Calculated properties

amorphous InGaZnO4, O atom (bonded to 2 In, 1 Ga and 1 Zn; 3.81 Å from the defect) at interstitial H (charge +1; as a hydroxyl; nearest metals Zn at 2.2 Å, Zn at 2.4 Å, In at 2.5 Å, Ga at 2.7 Å and Ga at 2.8 Å) by r²SCAN (remark: such values missed their lab check; a learned potential made the glass) => nuclear quadrupole coupling constant C_Q of ¹⁷O 2.33 MHz, asymmetry parameter of the nuclear quadrupole interaction 0.69